{"compound": "Ga8P7As", "space_group": "Cm", "system": "neutral P vacancy (site 7 of 7), 32-atom cell, from the pure elements", "method": "r2SCAN+rVV10", "formation energy [eV]": 3.79}